Computed values

[r2SCAN+rVV10] SnMoO4F2 (P-1): mass per unit volume = 4.74 g/cc, decomposition energy (negative if stable) = 49 meV/atom, cohesive energy = 5.01 eV/atom
[r2SCAN+rVV10] PbHf3Si4O16 (P-4m2, tetragonal): formation enthalpy = -3.1 eV/atom
[DFT-HSE06] hafnium molybdate (P63/m, hexagonal): calculated VBM–CBM gap = 5.1 eV
[learned potential, on a structure that it relaxed and DFT didn't] La12PdBi6Se5 (C2/m, monoclinic), (10-2) face: H adsorption energy from a machine-learned potential (geometry optimized with that potential, not DFT) = -0.57 eV, ML-potential ΔE_ads(NH) on the ML-relaxed, not DFT-relaxed, structure = -0.64 eV
[DFT-r2SCAN] Sr10PbBi4HfO24 (P-1): G = 57 GPa, Young's modulus E = 147 GPa
[r2SCAN+rVV10] Sr4GeTe2 (Cc, monoclinic), (10-1) face: surface energy γ = 0.7 J/m2
[r2SCAN+rVV10] Cu2BeSnSe4 (I-4, tetragonal): formation enthalpy = -0.5 eV/atom
[r2SCAN+rVV10] tellurium dioxide (P212121, orthorhombic): mass per unit volume = 5.84 g/cc, decomposition energy (negative if stable) = -60 meV/atom, cohesive energy = 3.85 eV/atom [observed: TeO2 (P41212): cohesive energy = 3.57 eV per atom (heats of formation); TeO2 (tetragonal 422, P41212): density = 5990 kg/m³, or 5.99 g/cm³]
[DFT-r2SCAN] SrCaY2Co2Ru2Si4 (P2221, orthorhombic): net magnetization = 0.1 μB per atom
[DD-r2SCANH with spin-orbit coupling] UVO3(AsO4)(SeO4) (P-1, triclinic): bandgap difference (lowest direct − fundamental, DD-r2SCANH) = 0.04 eV
[an estimate of Ce³⁺'s light (r2SCAN+U ΔSCF and a learned potential's force constants)] Y7H2O7F5 (P-1): estimated ΔE_Stokes(Ce³⁺) = 0.32 eV, estimated FWHM of each of the two Ce³⁺ emission bands at 300 K = 288 meV
[DFT-r2SCAN] Zn4BeS5 (I-4m2, tetragonal): vertical energy gap from the conduction band edge to the next band up = 0.47 eV, minimum splitting between the top two valence bands near the VBM = 0.00 eV, smallest principal effective mass of holes = 0.66 mₑ, maximum eigenvalue of the hole effective-mass tensor = 0.89 mₑ, splitting between the spin-up and spin-down valence band maxima = 0.00 eV, energy separation between the highest and second-highest valence bands at the VBM k-point = 0.00 eV